DFT results

We ran vdW-DF2 on SiH2(NMe2)2 adsorbed on Ir(111), with a quarter layer of O in fcc hollows (2×2) (coverage 0.98 per nm², intact) (remark: at best metastable, as a reacted form is lower in r2SCAN+rVV10) and found that its shortest bond from adsorbate H to surface Ir is 1.77 Å.